First-principles data

r2SCAN+rVV10 gives MgTe [#194] (temperature: 300) a maximum directional lattice thermal conductivity at room temperature from the Boltzmann transport equation with r2SCAN of 2.59 W/m-K, an average lattice thermal conductivity κL at room temperature without isotope scattering (Boltzmann transport equation, r2SCAN) of 2.34 W/m-K, a four-phonon scattering fraction for heat-carrying modes at room temperature from the Boltzmann transport equation with r2SCAN of 9.4 %, a phonon mean-free-path at a normalised accumulated thermal conductivity of 0.5 at room temperature (Peierls–Boltzmann equation, r²SCAN) of 16.6 nm, a κ_lat along the a axis at room temperature from the phonon Boltzmann equation in r2SCAN of 2.17 W/m-K and a κph(300 K) parallel to b from the Peierls–Boltzmann equation at the r²SCAN level of 2.17 W/m-K.

DFT-r2SCAN gives orthorhombic WO2 [Pnma] (temperature: 300) a maximum directional lattice thermal conductivity at room temperature from the Boltzmann transport equation with r2SCAN of 30.78 W/m-K, an average lattice thermal conductivity κL at room temperature without isotope scattering (Boltzmann transport equation, r2SCAN) of 26.83 W/m-K, a four-phonon scattering fraction for heat-carrying modes at room temperature from the Boltzmann transport equation with r2SCAN of 1.3 %, a phonon mean-free-path at a normalised accumulated thermal conductivity of 0.5 at room temperature (Peierls–Boltzmann equation, r²SCAN) of 148.7 nm, a κ_lat along the a axis at room temperature from the phonon Boltzmann equation in r2SCAN of 30.78 W/m-K and a κph(300 K) parallel to b from the Peierls–Boltzmann equation at the r²SCAN level of 27.34 W/m-K.

DFT-r2SCAN gives LiMgTa2O4F [#188] (temperature: 300) a maximum directional lattice thermal conductivity at room temperature from the Boltzmann transport equation with r2SCAN of 18.51 W/m-K, an average lattice thermal conductivity κL at room temperature without isotope scattering (Boltzmann transport equation, r2SCAN) of 13.76 W/m-K, a four-phonon scattering fraction for heat-carrying modes at room temperature from the Boltzmann transport equation with r2SCAN of 7.7 %, a phonon mean-free-path at a normalised accumulated thermal conductivity of 0.5 at room temperature (Peierls–Boltzmann equation, r²SCAN) of 47.0 nm, a κ_lat along the a axis at room temperature from the phonon Boltzmann equation in r2SCAN of 18.51 W/m-K and a κph(300 K) parallel to b from the Peierls–Boltzmann equation at the r²SCAN level of 18.51 W/m-K.

DFT-r2SCAN predicts that FeSi-type OsSi (temperature: 300) has a maximum directional lattice thermal conductivity at room temperature from the Boltzmann transport equation with r2SCAN of 17.08 W/m-K, an average lattice thermal conductivity κL at room temperature without isotope scattering (Boltzmann transport equation, r2SCAN) of 17.36 W/m-K, a four-phonon scattering fraction for heat-carrying modes at room temperature from the Boltzmann transport equation with r2SCAN of 5.0 %, a phonon mean-free-path at a normalised accumulated thermal conductivity of 0.5 at room temperature (Peierls–Boltzmann equation, r²SCAN) of 50.5 nm, a κ_lat along the a axis at room temperature from the phonon Boltzmann equation in r2SCAN of 17.08 W/m-K and a κph(300 K) parallel to b from the Peierls–Boltzmann equation at the r²SCAN level of 17.08 W/m-K.

DFT-r2SCAN predicts that chalcopyrite GaAlAs2 (temperature: 300) has a maximum directional lattice thermal conductivity at room temperature from the Boltzmann transport equation with r2SCAN of 40.41 W/m-K, an average lattice thermal conductivity κL at room temperature without isotope scattering (Boltzmann transport equation, r2SCAN) of 40.93 W/m-K, a four-phonon scattering fraction for heat-carrying modes at room temperature from the Boltzmann transport equation with r2SCAN of 9.0 %, a phonon mean-free-path at a normalised accumulated thermal conductivity of 0.5 at room temperature (Peierls–Boltzmann equation, r²SCAN) of 404.0 nm, a κ_lat along the a axis at room temperature from the phonon Boltzmann equation in r2SCAN of 40.41 W/m-K and a κph(300 K) parallel to b from the Peierls–Boltzmann equation at the r²SCAN level of 40.41 W/m-K. As measured, Al0.5Ga0.5As (alloy, F-43m) has a thermal conductivity of 11 W/(m K) (alloy).

DFT-r2SCAN predicts that Sr3WO6 [P21/c] has a maximum directional lattice thermal conductivity at room temperature from the Boltzmann transport equation with r2SCAN of 1.89 W/m-K.

DFT-r2SCAN gives Ag2ZnSiTe4 [#82] (temperature: 300) a maximum directional lattice thermal conductivity at room temperature from the Boltzmann transport equation with r2SCAN of 1.22 W/m-K, an average lattice thermal conductivity κL at room temperature without isotope scattering (Boltzmann transport equation, r2SCAN) of 1.24 W/m-K, a four-phonon scattering fraction for heat-carrying modes at room temperature from the Boltzmann transport equation with r2SCAN of 23.6 %, a phonon mean-free-path at a normalised accumulated thermal conductivity of 0.5 at room temperature (Peierls–Boltzmann equation, r²SCAN) of 56.7 nm, a κ_lat along the a axis at room temperature from the phonon Boltzmann equation in r2SCAN of 1.22 W/m-K and a κph(300 K) parallel to b from the Peierls–Boltzmann equation at the r²SCAN level of 1.22 W/m-K.

DFT-r2SCAN predicts that CsAlTe2 [#15] (temperature: 300) has a maximum directional lattice thermal conductivity at room temperature from the Boltzmann transport equation with r2SCAN of 0.55 W/m-K, an average lattice thermal conductivity κL at room temperature without isotope scattering (Boltzmann transport equation, r2SCAN) of 0.45 W/m-K, a four-phonon scattering fraction for heat-carrying modes at room temperature from the Boltzmann transport equation with r2SCAN of 16.7 %, a phonon mean-free-path at a normalised accumulated thermal conductivity of 0.5 at room temperature (Peierls–Boltzmann equation, r²SCAN) of 17.2 nm, a κ_lat along the a axis at room temperature from the phonon Boltzmann equation in r2SCAN of 0.55 W/m-K and a κph(300 K) parallel to b from the Peierls–Boltzmann equation at the r²SCAN level of 0.54 W/m-K.

DFT-r2SCAN gives BeGaNS [Pca21] a maximum directional lattice thermal conductivity at room temperature from the Boltzmann transport equation with r2SCAN of 55.75 W/m-K.

DFT-r2SCAN gives La2Sn2O7 pyrochlore (temperature: 300) a maximum directional lattice thermal conductivity at room temperature from the Boltzmann transport equation with r2SCAN of 7.06 W/m-K, an average lattice thermal conductivity κL at room temperature without isotope scattering (Boltzmann transport equation, r2SCAN) of 7.11 W/m-K, a four-phonon scattering fraction for heat-carrying modes at room temperature from the Boltzmann transport equation with r2SCAN of 5.0 %, a phonon mean-free-path at a normalised accumulated thermal conductivity of 0.5 at room temperature (Peierls–Boltzmann equation, r²SCAN) of 107.9 nm, a κ_lat along the a axis at room temperature from the phonon Boltzmann equation in r2SCAN of 7.06 W/m-K and a κph(300 K) parallel to b from the Peierls–Boltzmann equation at the r²SCAN level of 7.06 W/m-K.

DFT-r2SCAN predicts that Ba2SrO3 [#71] has a maximum directional lattice thermal conductivity at room temperature from the Boltzmann transport equation with r2SCAN of 2.97 W/m-K.

DFT-r2SCAN predicts that CdGaSbS [#31] (temperature: 300) has a maximum directional lattice thermal conductivity at room temperature from the Boltzmann transport equation with r2SCAN of 9.92 W/m-K, an average lattice thermal conductivity κL at room temperature without isotope scattering (Boltzmann transport equation, r2SCAN) of 8.74 W/m-K, a four-phonon scattering fraction for heat-carrying modes at room temperature from the Boltzmann transport equation with r2SCAN of 14.4 %, a phonon mean-free-path at a normalised accumulated thermal conductivity of 0.5 at room temperature (Peierls–Boltzmann equation, r²SCAN) of 163.8 nm, a κ_lat along the a axis at room temperature from the phonon Boltzmann equation in r2SCAN of 9.92 W/m-K and a κph(300 K) parallel to b from the Peierls–Boltzmann equation at the r²SCAN level of 7.08 W/m-K.

DFT-r2SCAN gives CsLu(SeO3)I2 [P21/m] (temperature: 300) a maximum directional lattice thermal conductivity at room temperature from the Boltzmann transport equation with r2SCAN of 0.90 W/m-K, an average lattice thermal conductivity κL at room temperature without isotope scattering (Boltzmann transport equation, r2SCAN) of 0.66 W/m-K, a four-phonon scattering fraction for heat-carrying modes at room temperature from the Boltzmann transport equation with r2SCAN of 23.0 %, a phonon mean-free-path at a normalised accumulated thermal conductivity of 0.5 at room temperature (Peierls–Boltzmann equation, r²SCAN) of 2.9 nm, a κ_lat along the a axis at room temperature from the phonon Boltzmann equation in r2SCAN of 0.74 W/m-K and a κph(300 K) parallel to b from the Peierls–Boltzmann equation at the r²SCAN level of 0.90 W/m-K.

DFT-r2SCAN predicts that TiGeO4 [#65] (temperature: 300) has a maximum directional lattice thermal conductivity at room temperature from the Boltzmann transport equation with r2SCAN of 28.32 W/m-K, an average lattice thermal conductivity κL at room temperature without isotope scattering (Boltzmann transport equation, r2SCAN) of 19.36 W/m-K, a four-phonon scattering fraction for heat-carrying modes at room temperature from the Boltzmann transport equation with r2SCAN of 6.0 %, a phonon mean-free-path at a normalised accumulated thermal conductivity of 0.5 at room temperature (Peierls–Boltzmann equation, r²SCAN) of 24.9 nm, a κ_lat along the a axis at room temperature from the phonon Boltzmann equation in r2SCAN of 16.18 W/m-K and a κph(300 K) parallel to b from the Peierls–Boltzmann equation at the r²SCAN level of 12.70 W/m-K.

DFT-r2SCAN gives rutile HfO2 (temperature: 300, grain: 20) a maximum directional lattice thermal conductivity at room temperature from the Boltzmann transport equation with r2SCAN of 34.48 W/m-K, an average lattice thermal conductivity κL at room temperature without isotope scattering (Boltzmann transport equation, r2SCAN) of 26.55 W/m-K, a four-phonon scattering fraction for heat-carrying modes at room temperature from the Boltzmann transport equation with r2SCAN of 5.0 %, a phonon mean-free-path at a normalised accumulated thermal conductivity of 0.5 at room temperature (Peierls–Boltzmann equation, r²SCAN) of 54.9 nm, a κ_lat along the a axis at room temperature from the phonon Boltzmann equation in r2SCAN of 22.36 W/m-K and a κph(300 K) parallel to b from the Peierls–Boltzmann equation at the r²SCAN level of 22.36 W/m-K. When HfO2 (phase not stated) is measured, the thermal conductivity is 1.14 W/(m K) (298 to 698 K).

DFT-r2SCAN predicts that CuNb3O8 [#2] (temperature: 300) has a maximum directional lattice thermal conductivity at room temperature from the Boltzmann transport equation with r2SCAN of 7.96 W/m-K, an average lattice thermal conductivity κL at room temperature without isotope scattering (Boltzmann transport equation, r2SCAN) of 5.81 W/m-K, a four-phonon scattering fraction for heat-carrying modes at room temperature from the Boltzmann transport equation with r2SCAN of 10.4 %, a phonon mean-free-path at a normalised accumulated thermal conductivity of 0.5 at room temperature (Peierls–Boltzmann equation, r²SCAN) of 12.8 nm, a κ_lat along the a axis at room temperature from the phonon Boltzmann equation in r2SCAN of 6.97 W/m-K and a κph(300 K) parallel to b from the Peierls–Boltzmann equation at the r²SCAN level of 7.65 W/m-K.